DFT results

| Crystal | Symmetry | Case | Theory | Remark | Result |
|---|---|---|---|---|---|
| In2GaAlS6 | P-6m2 | - | MACE-MPA-0 (machine-learned potential) | - | lowest q = 0 optical phonon frequency ν_opt (minus sign if imaginary) -83.54 1/cm |
| ZrTi2O6 | C222 | - | DFT-PBE | - | lowest q = 0 optical phonon frequency ν_opt (minus sign if imaginary) 14.92 1/cm; average electronic part of the relative permittivity 3.322 |
| MgCN2 (magnesium cyanamide) | R-3m, no. 166 | - | optB88-vdW | - | lowest q = 0 optical phonon frequency ν_opt (minus sign if imaginary) 255.2 1/cm |
| CuBiSCl2 | Cmcm, no. 63 | -3% strain along [010], no Poisson relaxation | MACE-MPA-0 (machine-learned potential) | - | lowest q = 0 optical phonon frequency ν_opt (minus sign if imaginary) -38.59 1/cm |
| SrPbZrHfO6 | I-4, no. 82 | - | MACE-MPA-0 (machine-learned potential) | - | lowest q = 0 optical phonon frequency ν_opt (minus sign if imaginary) -85.31 1/cm |
| graphite (C) | P63/mmc | +1% biaxial strain in the (0001) plane, other dimensions held | DFT (LDA) | - | lowest q = 0 optical phonon frequency ν_opt (minus sign if imaginary) 44.60 1/cm |
| BaCaCr2O6 | P4/mmm, no. 123 | - | MACE-MPA-0 (machine-learned potential) | not the ground state | lowest q = 0 optical phonon frequency ν_opt (minus sign if imaginary) -64.87 1/cm |
| SrAuSi3 | I4mm, no. 107 | biaxially strained by +1.5% in the (001) plane | PET-OMAD-S (machine-learned potential) | - | lowest q = 0 optical phonon frequency ν_opt (minus sign if imaginary) 96.20 1/cm |
| Sn3S2Se4 | R3 | at 0.5 GPa | PBE+D3(BJ) | - | lowest q = 0 optical phonon frequency ν_opt (minus sign if imaginary) 59.66 1/cm |
| D022 titanium trialuminide | - | - | PW91 | - | lowest q = 0 optical phonon frequency ν_opt (minus sign if imaginary) 192.3 1/cm |
| AgCu3In2 | Amm2, no. 38 | - | MACE-MPA-0 (machine-learned potential) | - | lowest q = 0 optical phonon frequency ν_opt (minus sign if imaginary) -36.62 1/cm |
| Ge3S2Se | I4/mmm, no. 139 | - | DFT-PBEsol | - | lowest q = 0 optical phonon frequency ν_opt (minus sign if imaginary) -93.15 1/cm |